First-principles data

1. Gd,F-codoped polar orthorhombic ZrO2 (Pca2₁) with Gd on 12.5% of cation sites and F on 6.25% of anion sites, 0 GPa, one Zr28Gd4O60F4 quasirandom supercell, lowest of the unconstrained ferroelectric switching paths found, 32 formula units: DFT-LDA (remark: not checked against measurements) polarization switching barrier 36.1 meV per formula unit
2. diamond (carbon), Nb on a lattice site (NbC), charge 0, spin 1/2, about D2d symmetry, nucleus: Nb with 12 C at 1.89 to 2.59 Å, part of the defect and with the most spin: PBEsol on HSE06 geometries (remark: transition-metal guests' couplings missed their lab check; the orbital term is left out, and may be large) anisotropic hyperfine constant b of ⁹³Nb (A∥ = a + 2b) -77.8 MHz